Relaxed structures from a DFT study of Fe on Ga's site next to interstitial Li in Ga2O3 (C2/m); on the Ga site with 6 O at a mean 2.00 Å

They can include metastable forms, forms that only their symmetry keeps from distorting, and reference structures, such as a clean host or a free molecule. Many lattices were held, and may come from another functional. Learned potentials proposed many of the starting structures, and made any amorphous part.

A supercell with the defect (1 Fe, 67 Ga, 1 Li and 102 O atoms, charge +1, net moment 5 μB), relaxed in HSE06:
171
Lattice="-3.3507 -4.5598 -11.2842 -1.3888 -12.1593 5.641 -10.8679 6.0797 -5.6454" pbc="T T T"
Ga -13.507 1.532 -15.255
O -13.029 -4.574 -13.497
O -13.069 -1.511 -13.485
O -13.026 1.546 -13.487
Ga -10.156 -3.049 -12.952
Ga -10.176 -0.012 -12.963
O -9.176 -1.522 -12.664
O -9.184 -4.577 -12.647
Ga -13.4 -6.086 -12.344
Ga -13.341 -3.054 -12.337
Ga -13.344 0.027 -12.323
O -11.52 -6.083 -11.653
O -11.498 -3.035 -11.651
O -5.39 -4.572 -11.641
O -11.495 0.003 -11.644
O -13.585 -7.603 -10.93
O -7.446 -6.108 -10.877
O -13.562 -4.565 -10.925
O -7.436 -3.051 -10.921
O -13.552 -1.514 -10.923
Ga -11.707 -10.66 -10.26
Ga -11.721 -7.602 -10.258
Ga -5.516 -6.067 -10.246
Ga -11.708 -4.549 -10.238
Ga -5.551 -3.039 -10.23
Ga -11.674 -1.512 -10.229
Ga -11.679 1.531 -10.22
O -9.815 -7.599 -9.951
O -3.619 -6.072 -9.903
O -9.803 -4.516 -9.926
O -9.765 -1.509 -9.915
O -9.764 1.523 -9.923
Ga -8.879 -9.148 -9.694
Ga -8.882 -6.047 -9.683
Ga -8.777 -3.021 -9.629
Ga -8.773 0.007 -9.626
O -12.037 -12.177 -9.091
O -12.039 -9.131 -9.106
O -12.035 -6.076 -9.092
O -5.887 -4.571 -9.073
O -12.034 -3.03 -9.078
O -5.896 -1.52 -9.079
O -12.019 0.006 -9.074
O -12.02 3.048 -9.065
O -5.755 -7.598 -9.005
Li -7.33 -7.576 -8.265
O -8.318 -12.173 -7.874
O -8.375 -9.036 -7.901
O -8.391 -6.134 -7.884
O -8.323 -3.051 -7.857
O -8.319 -0.003 -7.852
Ga -5.413 -10.65 -7.301
Ga -11.638 -9.136 -7.327
Ga -11.619 -6.062 -7.316
Ga -5.427 -4.544 -7.303
Ga -11.567 -3.038 -7.305
Ga -5.439 -1.51 -7.305
Ga -11.559 -0.002 -7.302
Ga -11.567 3.038 -7.292
Ga -5.211 -7.595 -7.193
O -4.44 -12.171 -7.017
O -10.603 -10.63 -7.046
O -4.373 -9.169 -6.983
O -10.667 -7.605 -7.02
O -4.377 -6.018 -6.978
O -10.583 -4.569 -7.03
O -4.448 -3.027 -7.011
O -10.574 -1.523 -7.017
O -10.576 1.519 -7.013
O -10.58 4.557 -7.013
Ga -8.658 -13.691 -6.689
Fe -8.674 -10.641 -6.737
Ga -8.675 -4.56 -6.708
Ga -2.545 -3.026 -6.672
Ga -8.663 -1.523 -6.694
Ga -8.663 1.512 -6.688
Ga -8.853 -7.593 -6.533
O -6.76 -7.592 -6.105
O -6.777 -13.678 -6.009
O -6.76 -10.609 -6.015
O -12.921 -9.113 -5.989
O -12.926 -6.067 -5.999
O -6.789 -4.59 -6.032
O -6.778 -1.533 -6.009
O -6.774 1.514 -6.01
O -8.822 -12.167 -5.283
O -8.843 -9.081 -5.268
O -8.853 -6.085 -5.283
O -2.687 -4.549 -5.261
O -8.831 -3.054 -5.292
O -2.711 -1.516 -5.268
O -8.822 -0.008 -5.288
O -8.825 3.033 -5.286
Ga -6.944 -12.158 -4.595
Ga -6.92 -9.118 -4.617
Ga -13.082 -7.593 -4.59
Ga -6.917 -6.078 -4.624
Ga -6.945 -3.042 -4.601
Ga -6.939 -0.007 -4.599
Ga -6.94 3.026 -4.606
O -5.032 -15.198 -4.265
O -5.034 -12.152 -4.275
O -5.015 -9.105 -4.283
O -11.162 -7.593 -4.278
O -5.014 -6.087 -4.278
O -11.166 -4.551 -4.278
O -5.033 -3.054 -4.271
O -11.154 -1.516 -4.272
O -5.032 -0.015 -4.263
O -11.133 1.517 -4.267
Ga -4.051 -13.673 -3.975
Ga -4.04 -10.635 -3.986
Ga -10.189 -9.116 -3.959
Ga -4.011 -7.598 -3.969
Ga -10.195 -6.067 -3.963
Ga -4.032 -4.564 -3.971
Ga -10.168 -3.037 -3.988
Ga -4.048 -1.534 -3.967
Ga -10.15 -0.006 -3.982
Ga -10.151 3.043 -3.981
O -7.285 -10.627 -3.453
O -7.264 -7.593 -3.476
O -7.285 -4.571 -3.461
O -7.287 -1.528 -3.445
O -7.28 1.51 -3.437
O -3.582 -13.67 -2.202
O -3.584 -10.636 -2.211
O -9.708 -9.123 -2.203
O -3.571 -7.595 -2.198
O -9.711 -6.086 -2.207
O -3.583 -4.559 -2.19
O -9.709 -3.048 -2.215
O -3.585 -1.533 -2.189
O -3.583 1.509 -2.205
Ga -6.83 -10.627 -1.674
Ga -6.829 -7.592 -1.687
Ga -6.84 -4.562 -1.683
Ga -6.837 -1.527 -1.672
O -5.845 -12.148 -1.378
O -5.838 -9.108 -1.389
O -5.839 -6.074 -1.375
O -11.969 -4.565 -1.377
O -5.846 -3.047 -1.378
Ga -3.926 -9.12 -1.052
Ga -10.06 -4.564 -1.056
Ga -3.94 -12.151 -1.044
Ga -10.058 -7.606 -1.047
Ga -3.925 -6.081 -1.047
Ga -3.938 -3.045 -1.03
Ga -3.923 -0.007 -1.047
O -2.038 -9.116 -0.361
O -8.166 -7.605 -0.382
O -2.035 -6.07 -0.355
O -8.173 -4.569 -0.378
O -2.034 -3.042 -0.33
O -4.1 -10.631 0.36
O -4.086 -7.589 0.357
O -10.227 -6.086 0.353
O -4.093 -4.54 0.399
Ga -2.213 -10.632 1.048
Ga -2.163 -4.574 1.04
Ga -2.197 -7.599 1.051
O -6.422 -9.139 1.363
O -6.449 -6.124 1.361
Ga -5.43 -7.629 1.635
Ga -5.433 -10.656 1.662
O -2.548 -12.154 2.209
O -2.55 -9.113 2.206
O -2.533 -6.067 2.215
Ga -2.088 -12.163 3.981
Ga -2.085 -9.125 3.977
